indium aluminum sulfide InAlS2 [No. 140], (100)-oriented surface, 3.9 Å thin film
functional: SCAN+rVV10
remark: doubtful: it includes the strain energy of another functional's geometry
E_surf: 0.40 J m-2

Pt-Pd-Ni compound PtPdNi2 [No. 8], neutral vacant Pd site (Va_Pd), 36-atom supercell
functional: PBEsol
remark: doubtful: it relaxed to a cell whose proportions differ from the given one's by over 8%
D(E) averaged from about 0.4 eV below to about 0.4 eV above EF: 1.509 states/eV per atom
DOS spin polarization near EF: -57.12 %
cell spin magnetic moment: 18.42 Bohr magnetons
largest single-site spin moment (m_max): 0.854 Bohr magnetons

PbFCl-type cerium oxychloride
functional: PBEsol
D(E) averaged from about 0.4 eV below to about 0.4 eV above EF: 2.294 states/eV per atom
DOS spin polarization near EF: 87.27 %
largest single-site spin moment (m_max): 0.945 Bohr magnetons

zirconium iron antimonide ZrFeSb [No. 186], (11-20)-oriented surface, 6.5 Å thin film
functional: PBEsol+DMFT
highest long-lived on-site d-electron moment in the paramagnetic (PM) phase: 2.025 Bohr magnetons
highest instantaneous on-site magnetic moment of the d electrons: 2.406 Bohr magnetons

Co-Ga-Sn compound Co2Ga2Sn [No. 164], Si substitutional on Ga (Si_Ga), 16.7% Si-doped
functional: r2SCAN
lattice parameter a: 4.174 Å
unit-cell edge length c: 4.832 Å
⟨dNN⟩ (dopant site, 11-fold coordination): 2.685 Å
atomic volume change ΔΩ/Ω0: -1.295 %

Ca3Ga2Ge4 [C2/m], As substituting for Ge (next to 1 Ga and 2 Ge), 1 in 12
functional: r2SCAN
substitution energy E_sub: -0.14 eV

BaCoSi2 [Pmmn]
functional: SevenNet-0 (machine-learned potential)
remark: without LO-TO splitting
highest Γ-point phonon frequency: 353 cm^-1

francium lithium indium chloride Fr2LiInCl6 [No. 225], neutral vacant Cl site (Va_Cl), 30-atom supercell
functional: r2SCAN
cell spin magnetic moment: 1 Bohr magnetons
largest single-site spin moment (m_max): 0.294 Bohr magnetons

trinickel aluminide(100) surface [No. 59], 4.0 Å thin film
functional: r2SCAN+rVV10
D(E) averaged from about 0.2 eV below to about 0.2 eV above EF: 1.486 states/eV per atom

magnesium zinc telluride MgZn2Te3 [No. 20]
functional: r2SCAN
volume: 30.3 Å³ per atom

barium calcium germanide BaCa3Ge2 [No. 26], (110)-oriented surface, 13.0 Å thin film
functional: rev-vdW-DF2
remark: doubtful: it includes the strain energy of another functional's geometry
E_surf: 0.73 J m-2

HfZr3Sb2P2 [P3m1], neutral Hf-on-Sb antisite (next to 3 Hf and 3 Zr), 32-atom cell, from the pure elements
functional: r2SCAN+SOC
remark: doubtful: it includes the strain energy of another functional's geometry
formation energy E_f: 4.93 eV